Simulation summary

Q: What does a hydrogen-like model (on r2SCAN+rVV10's band mass) give for a S dopant on an As site (SAs) in Al7As9Ga2 (space group No. 156) (remark: a hydrogen-like estimate)?
A: The HSE06 depth of the defect's deepest level from the nearer band edge is 0.04 eV and the sulfur donor binding energy below the conduction band edge with the HSE06 hybrid functional is 0.04 eV.